Calculated properties

compound, space group, method, remark, "computed direct gap E_g,dir [eV]", hole conductivity effective mass (directional harmonic mean) [m₀]
TlYbSe2, "P63/mmc, No. 194", hybrid DFT (HSE06), 4f levels left out, 2.765, 0.261